| Formula | Symmetry | Case | Theory | Remark | Substitution energy E_sub [eV] |
|---|---|---|---|---|---|
| Au3Ag2Zn2 | C2/m | Cu substituting for Zn, 1 in 8 | DFT (r2SCAN) | - | 0.40 |
| tetragonal V₅Sb₄ | I4/m, No. 87 | vanadium-site W (W_V) (12-fold site), 1 in 15 | DFT-LDA | doubtful: it includes the strain energy of another functional's geometry | 0.12 |
| cubic WCrMn₄ | F4̄3m, No. 216 | W-site Mo (MoW), 1 in 4 | SevenNet-l3i5 (machine-learned potential) | - | -0.06 |
| TiRhCuAl | F-43m | Zn substituting for Al, 1 in 8 | DFT (PBEsol) | - | 0.91 |
| trigonal HfTiTe₄ | P3̄m1, No. 164 | Te-site I (ITe) (site 2 of 4), 1 in 24 | DFT-LDA | doubtful: it includes the strain energy of another functional's geometry | -0.67 |
| monoclinic Pb₂CdSnSe₄ | P2/m, No. 10 | Cd-site Cu (CuCd), 1 in 4 | r2SCAN+rVV10+SOC | doubtful: it includes the strain energy of another functional's geometry | 1.24 |
| orthorhombic La₄Pt₃Ni | Pmm2, No. 25 | Ni-site Au (AuNi), 1 in 4 | DFT (PBEsol) | - | -1.00 |
| triclinic Hf₂Zr₂N₃ | P1̄, No. 2 | N-site S (SN) (next to 2 Hf and 4 Zr), 1 in 12 | OFR2 | doubtful: it includes the strain energy of another functional's geometry | 2.35 |
| kesterite-type Cu₂ZnSnSe₄ | - | Sn-site P (PSn), 1 in 4 | DFT-LDA | doubtful: it includes the strain energy of another functional's geometry | 1.60 |
| monoclinic MgPbSn₂Te₄ | P2/m, No. 10 | Pb-site Sb (SbPb), 1 in 4 | DFT (r2SCAN) | - | 1.30 |
| orthorhombic YSc₂N₃ | Cmcm, No. 63 | N-site As (AsN) (next to 2 Sc and 3 Y), 1 in 18 | r2SCAN+D3(BJ) | - | 3.54 |
| monoclinic Sr₂Co₂O₅ | Cm, No. 8 | Co-site Rh (RhCo) (site 1 of 2), 1 in 8 | DFT (r2SCAN) | doubtful | 0.71 |
| orthorhombic In₈N₃As₅ | Pmm2, No. 25 | As-site Se (SeAs) (site 1 of 3), 1 in 10 | r2SCAN+D3(BJ) | - | -0.79 |
| trigonal TiSi₂ | P3₂12, No. 153 | Ti-site Ca (CaTi), 1 in 9 | DFT-LDA | doubtful: it includes the strain energy of another functional's geometry | 3.37 |
| monoclinic LaRuSi₂ | P2₁/m, No. 11 | La-site Y (YLa), 1 in 8 | hybrid DFT (HSE06) | - | -0.04 |
| orthorhombic Al₄NPAs₂ | Pmm2, No. 25 | N-site O (ON), 1 in 4 | DFT (r2SCAN) | - | -2.43 |
| tetragonal Ga₂S₂Te | I4₁md, No. 109 | Te-site Cl (ClTe), 1 in 6 | r2SCAN+D3(BJ) | doubtful: it includes the strain energy of another functional's geometry | 0.43 |
| In4Sb3Se | I-42m | Ge substituting for Sb (site 2 of 2), 1 in 12 | DFT (PBEsol) | - | -0.27 |
| tetragonal ScRh₂Ni | P4/mmm, No. 123 | Rh-site Ag (AgRh), 1 in 16 | DFT (PBEsol) | - | 0.62 |
| monoclinic BaSbSe₂F | P2₁/c, No. 14 | Ba-site Rb (RbBa), 1 in 8 | vdW-DF-cx | doubtful: it includes the strain energy of another functional's geometry | 3.75 |
| rhombohedral NiCu₂Sn₄ | R3̄m, No. 166 | Cu-site Co (CoCu), 1 in 8 | MACE-MPA-0 (machine-learned potential) | - | -0.17 |
| IrPdNi2Si2 | P4mm | Ge substituting for Si (next to 1 Ir, 4 Ni and 4 Pd), 1 in 8 | DFT (PBEsol) | - | 0.81 |
| beta-GaS | - | Ga-site Mn (MnGa), 1 in 16 | r2SCAN+rVV10 | - | 0.68 |
| orthorhombic La₂Co₅B₄ | Fmmm, No. 69 | Co-site Ru (RuCo) (site 1 of 3), 1 in 15 | DFT (PBEsol) | - | -0.29 |